First-principles data

* aluminum and phosphorus co-doped Hf₀.₅Zr₀.₅O₂, antipolar orthorhombic phase (Pbca), at 6.25% and 6.25% of cation sites, respectively, zero stress, one Hf₁₄Zr₁₄Al₂P₂O₆₄ special quasirandom structure (SQS): r2SCAN+rVV10 mean Bader charge on Al atoms 2.59 e, mean Bader charge on Hf atoms 2.73 e, mean Bader charge on Zr atoms 2.68 e, mean Bader charge on P atoms 3.85 e, mean Bader charge on O atoms -1.39 e
* layered hexagonal (held flat) AlN with Sr on 4.17% of the cation sites and Hf on 4.17% of the cation sites, stress-free, one quasi-random Al44Sr2Hf2N48 cell: r2SCAN+rVV10 mean Bader charge on Al atoms 2.52 e, mean Bader charge on Sr atoms 1.35 e, mean Bader charge on Hf atoms 2.37 e, mean Bader charge on N atoms -2.46 e
* tetragonal P42/nmc ZrO₂ co-doped with Al on 6.25% of cation sites and Cl on 3.12% of anion sites, zero stress, one Zr₃₀Al₂O₆₂Cl₂ special quasirandom structure (SQS): r2SCAN+rVV10 mean Bader charge on Al atoms 2.57 e, mean Bader charge on Zr atoms 2.69 e, mean Bader charge on O atoms -1.36 e, mean Bader charge on Cl atoms -0.76 e
* planar-constrained hexagonal h-AlN doped with Si on 6.25% of cation sites and charge-balanced by 2.08% cation vacancies, in-plane cell vectors of the wurtzite phase's (0001) plane scaled by -2% biaxial strain, one special quasi-random Al₄₄Si₃N₄₈ cell: r2SCAN+rVV10 mean Bader charge on Al atoms 2.52 e, mean Bader charge on Si atoms 3.21 e, mean Bader charge on N atoms -2.52 e